DFT results

PBEsol on HSE06 geometries predicts that a W substitutional (WSi) in diamond cubic elemental silicon (charge -1, spin 1/2, about D2d symmetry, nucleus: Si with 4 Si at 2.35 to 2.36 Å, 3.87 Å from the atom with the most spin, mean of 4 alike) has a net spin within the atom's Voronoi cell of 0.022 electrons.

HSE06 gives a vanadium atom occupying a Si lattice site in beta-trisilicon tetranitride (charge -2, spin 3/2, about Cs symmetry, nucleus: Si with 4 N at 1.65 to 1.77 Å, 3.0 Å from the atom with the most spin, mean of 2 alike) a net spin within the atom's Voronoi cell of 0.016 electrons, a site-projected net spin of s character (PAW sphere) of 0.003 electrons, a PAW-sphere p spin population of the atom of 0.004 electrons and a d-orbital spin population in the atom's PAW sphere of 0.003 electrons.

r2SCAN on HSE06 geometries gives a Zr substitutional (ZrC) in carbon (Fd$\bar{3}$m, #227) (charge -1, spin 1/2, about D2d symmetry, nucleus: C with 4 C at 1.49 to 1.57 Å, 2.58 Å from the atom with the most spin, mean of 4 alike) a net spin within the atom's Voronoi cell of 0.006 electrons.

r2SCAN on HSE06 geometries predicts that an Au substitutional (AuGe) in germanium-I (at the measured lattice, charge 0, spin 1/2, about Cs symmetry, nucleus: Ge with 4 Ge at 2.44 to 2.45 Å, 4.0 Å from the atom with the most spin, mean of 2 alike) (remark: sensitive to the k-mesh) has a net spin within the atom's Voronoi cell of 0.017 electrons.

r2SCAN on HSE06 geometries predicts that Os on Si's site in 4H-SiC (P63mc) (4H polytype, charge +1, spin 1/2, on the quasi-cubic site of Si, about Cs symmetry, nucleus: Si with 4 C at 1.87 to 1.91 Å, 3.09 Å from the atom with the most spin, mean of 2 alike) has a net spin within the atom's Voronoi cell of 0.019 electrons.

PBEsol on HSE06 geometries gives a complex of a C atom occupying an As lattice site and Ga on the As site (CAs–GaAs) in zinc-blende gallium monoarsenide (charge 0, spin 1/2, about Cs symmetry, nucleus: Ga with 3 As at 2.41 to 2.48 Å and 1 Ga at 2.52 Å, 2.52 Å from the atom with the most spin, mean of 2 alike) (remark: probably depends on the cell's size) a net spin within the atom's Voronoi cell of 0.100 electrons.

DD-PBE0 on HSE06 geometries predicts that a complex of a N atom occupying an O lattice site and a Sc atom occupying a Hf lattice site (NO–ScHf) in monoclinic hafnium(IV) oxide (charge -1, spin 1/2, on the O site with 4 Hf at a mean 2.20 Å, about C1 symmetry, nucleus: Hf with 6 O at 2.03 to 2.29 Å and 1 N at 2.13 Å, 2.13 Å from the atom with the most spin) (remark: this charge is never the stable one) has a net spin within the atom's Voronoi cell of -0.004 electrons.

HSE06 predicts that a complex of a Sr atom occupying a Hf lattice site and a Sr atom occupying a Hf lattice site (SrHf–SrHf) in ordered Hf$_{0.5}$Zr$_{0.5}$O$_{2}$ (Pc, #7) (polar orthorhombic phase, Hf and Zr in alternate (001) planes, charge -1, spin 1/2, about C1 symmetry, nucleus: Hf with 7 O at 2.03 to 2.22 Å, 2.11 Å from the atom with the most spin) (remark: this charge is never the stable one) has a net spin within the atom's Voronoi cell of -0.013 electrons, a site-projected net spin of s character (PAW sphere) of -0.001 electrons, a PAW-sphere p spin population of the atom of -0.001 electrons and a d-orbital spin population in the atom's PAW sphere of -0.013 electrons.

PBEsol on HSE06 geometries predicts that a Co atom occupying a Si lattice site (CoSi) in zinc-blende Si$_{0.5}$Ge$_{0.5}$ (an ordered alloy, charge 0, spin 1/2, about C3v symmetry, nucleus: Si with 4 Ge at 2.39 to 2.40 Å, 3.92 Å from the atom with the most spin, mean of 3 alike) (remark: another electronic state than HSE06's; may be spin-contaminated) has a net spin within the atom's Voronoi cell of 0.013 electrons.

DD-PBE0 on HSE06 geometries gives a Ru atom occupying a Zr lattice site (RuZr) in monoclinic zirconium(IV) oxide (charge -1, spin 1/2, about C1 symmetry, nucleus: Ru with 6 O at 1.99 to 2.23 Å, part of the defect and with the most spin) a net spin within the atom's Voronoi cell of 0.859 electrons.

r2SCAN on HSE06 geometries predicts that a complex of a P atom occupying a Si lattice site and a vacant O site (PSi–VO) in zircon (ZrSiO$_{4}$) (charge 0, spin 1/2, about Cs symmetry, nucleus: Si with 4 O at 1.63 Å, 3.62 Å from the atom with the most spin) has a net spin within the atom's Voronoi cell of 0.006 electrons.

HSE06 gives a Ni atom occupying a Sn lattice site (NiSn) in rutile tin(IV) oxide (charge -2, spin 1, about D2h symmetry, nucleus: Ni with 6 O at 2.08 to 2.09 Å, part of the defect and with the most spin) a net spin within the atom's Voronoi cell of 1.766 electrons, a site-projected net spin of s character (PAW sphere) of 0.003 electrons, a PAW-sphere p spin population of the atom of 0.001 electrons and a d-orbital spin population in the atom's PAW sphere of 1.749 electrons.